DFT results

Crystal	Theory	Remark	log10(k_rev/s⁻¹) at 300 °C, per site at unit coverages
the reaction CH* → C* + H* on Si-terminated C54-TiSi2(111)	harmonic transition-state theory on rev-vdW-DF2	this method missed its lab check on barriers; the surface itself rearranges	5.2